Calculated properties

- ordered Ga₀.₅Al₀.₅N (P3m1), P3m1 ordering, 50% unlike pairs: PBE energy relative to the P3m1 order with 33% unlike pairs 0.757 meV/atom